Calculated properties

Formula, Functional, Remark, Result
"non-crystalline Nb₂O₅-TiO₂ (34.7 mol% TiO₂, balance Nb₂O₅)", r²SCAN+rVV10, a learned potential made the glass, dens. 4.304 g/cm^3; modulus of elasticity 74.7 GPa; cation coordination number (mean) 5.63; average bond length d_avg 1.956 Å; energy of formation from the elements -2.92 eV/atom
non-crystalline Se₇₀As₂₃In₇, r²SCAN+rVV10, a learned potential made the glass, dens. 4.558 g/cm^3; modulus of elasticity 15.5 GPa; mean coordination number ⟨r⟩ 2.47; average bond length d_avg 2.469 Å; energy of formation from the elements -0.0891 eV/atom
amorphous Ge36Si17Sb16Te31, r²SCAN+rVV10, a learned potential made the glass, dens. 5.087 g/cm^3; modulus of elasticity 39.0 GPa; mean coordination number ⟨r⟩ 3.26; average bond length d_avg 2.593 Å; energy of formation from the elements 0.102 eV/atom
"non-crystalline BaO-ZrO₂-TeO₂ (34 mol% BaO and 8 mol% ZrO₂, balance TeO₂)", r²SCAN+rVV10, a learned potential made the glass, dens. 5.280 g/cm^3; modulus of elasticity 37.5 GPa; cation coordination number (mean) 5.20; average bond length d_avg 2.375 Å; energy of formation from the elements -1.98 eV/atom
amorphous In56Zn36Mg8 oxide, r²SCAN+rVV10, a learned potential made the glass, dens. 6.231 g/cm^3; modulus of elasticity 106 GPa; cation coordination number (mean) 4.96; average bond length d_avg 2.092 Å; energy of formation from the elements -1.77 eV/atom
"non-crystalline TiO₂-GeO₂-Al₂O₃ (33.5 mol% GeO₂ and 4.7 mol% Al₂O₃, balance TiO₂)", r²SCAN+rVV10, a learned potential made the glass, dens. 3.909 g/cm^3; modulus of elasticity 97.6 GPa; cation coordination number (mean) 5.00; average bond length d_avg 1.874 Å; energy of formation from the elements -2.76 eV/atom
non-crystalline Hf₀.₆₉Al₀.₁₇Y₀.₁₄OxNy (N/(N+O) = 0.5), r²SCAN+rVV10, a learned potential made the glass, dens. 8.429 g/cm^3; modulus of elasticity 163 GPa; cation coordination number (mean) 5.58; average bond length d_avg 2.135 Å; energy of formation from the elements -2.64 eV/atom
amorphous Si40Se60, r²SCAN+rVV10, a learned potential made the glass, dens. 3.203 g/cm^3; modulus of elasticity 17.8 GPa; mean coordination number ⟨r⟩ 2.80; average bond length d_avg 2.302 Å; energy of formation from the elements -0.334 eV/atom
non-crystalline Te₇₀Ge₁₅In₁₅, r²SCAN+rVV10, a learned potential made the glass, dens. 5.610 g/cm^3; modulus of elasticity 23.0 GPa; mean coordination number ⟨r⟩ 2.91; average bond length d_avg 2.783 Å; energy of formation from the elements -0.0781 eV/atom
non-crystalline S₄₃.₉As₃₁Ge₁₈Te₇.₁, a learned potential, -, dens. 3.449 g/cm^3; number density (ρ_N) 34.92 atoms/nm³; average coordination 2.683
"non-crystalline In₂O₃-GeO₂-Ga₂O₃ (41.4 mol% In₂O₃ and 14.8 mol% Ga₂O₃, balance GeO₂)", r²SCAN+rVV10, a learned potential made the glass, dens. 5.883 g/cm^3; modulus of elasticity 99.0 GPa; cation coordination number (mean) 5.14; average bond length d_avg 2.027 Å; energy of formation from the elements -1.81 eV/atom
a-Zr₃₉Si₂₇Ti₂₁Ni₁₃, r²SCAN, a learned potential made the glass, dens. 5.760 g/cm^3; mean coordination number ⟨r⟩ 11.9; average bond length d_avg 2.919 Å; energy of formation from the elements -0.503 eV/atom
"non-crystalline HfO₂-SiO₂-Al₂O₃-MgO (25.4 mol% SiO₂, 11.6 mol% MgO and 5.8 mol% Al₂O₃, balance HfO₂)", r²SCAN+rVV10, a learned potential made the glass, dens. 6.540 g/cm^3; modulus of elasticity 117 GPa; cation coordination number (mean) 5.36; average bond length d_avg 1.984 Å; energy of formation from the elements -3.41 eV/atom
non-crystalline Zn₀.₄₅In₀.₃₉Ga₀.₁₆O₁.₂₇₅, r²SCAN+rVV10, a learned potential made the glass, dens. 6.093 g/cm^3; modulus of elasticity 101 GPa; cation coordination number (mean) 4.80; average bond length d_avg 2.052 Å; energy of formation from the elements -1.71 eV/atom
"non-crystalline In₂O₃-HfO₂ (33.3 mol% HfO₂, balance In₂O₃)", r²SCAN+rVV10, a learned potential made the glass, dens. 7.371 g/cm^3; modulus of elasticity 116 GPa; cation coordination number (mean) 5.75; average bond length d_avg 2.146 Å; energy of formation from the elements -2.21 eV/atom
amorphous Hf48Ta27Al25 oxide, r²SCAN+rVV10, a learned potential made the glass, dens. 7.871 g/cm^3; modulus of elasticity 141 GPa; cation coordination number (mean) 5.83; average bond length d_avg 2.014 Å; energy of formation from the elements -3.40 eV/atom